Computed values

Hg2PtZn3 (P4/mmm)
functional: PET-MAD-S 1.6 (machine-learned potential)
remark: without LO-TO splitting
highest-frequency Γ mode without LO–TO splitting: 171 1/cm

Ga2Na2Se3Te (C2)
functional: GGA-PBEsol
polycrystalline transverse sound velocity: 1.263 km/s
elastic Debye temperature θD: 140.6 K

AuIn2Zr (P4/mmm)
functional: GGA-PBEsol
lowest optical-branch frequency at the BZ center (negative for an imaginary mode): 62.03 1/cm

GeTa2 (I4/mmm), on the lattice of Ta2Sn
functional: PET-MAD-S 1.6 (machine-learned potential)
lowest optical-branch frequency at the BZ center (negative for an imaginary mode): 101.2 1/cm

CuMo2Nb (P4/mmm)
functional: HSE06
volume per atom: 15 Å^3/atom

Cd3BiClI2 (Pm)
functional: rSCAN
calculated Eg (direct): 0.282 eV

Mg2Cd3S5 (R-3m), +2% biaxial strain in the (10-10) plane
functional: GGA-PBEsol
remark: doubtful
static relative permittivity: 28

HfSc2Zn (P4/mmm)
functional: HSE06
elastic stiffness coefficient c13: 61.28 GPa
elastic stiffness coefficient c33: 115.0 GPa
elastic stiffness coefficient c44: 83.00 GPa
Poisson's ratio (Voigt–Reuss–Hill average): 0.220
polycrystalline P-wave velocity: 4.840 km/s
polycrystalline transverse sound velocity: 2.900 km/s